First-principles data

Compound & Symmetry & Case & Theory & Residual Mg vacancy count & Residual O vacancy count & Number of surviving interstitials, off-site atoms and antisites & Number of atoms relocated to another lattice site of their own species & Final distance of the primary recoil atom from its original lattice site [Å] \\
\hline
cubic magnesia (MgO) & Fm-3m & O PKA, 184-atom simulation box at 0 K, one trajectory at recoil energy 20.6 eV, 6 bonded Mg neighbours, knock-on direction tilted approx. 3° from [110] and 44° from the direction towards one of them, O atom 3.0 Å forward along the recoil axis and 0.2 Å off it & r2SCAN molecular dynamics & 0.00 & 1 & 2 & 1 & 2.9 \\